DFT results

Task: estimate the r²SCAN result for ScAuGe in P6_3mc.
Answer: ⟨q_Bader⟩(Sc) 1.63 e, ⟨q_Bader⟩(Au) -1.26 e and ⟨q_Bader⟩(Ge) -0.37 e